crystal & method & remark & DC dielectric constant \\
\hline
amorphous Ge5Se85Te10 & r²SCAN & a learned potential made the glass & 10.443 \\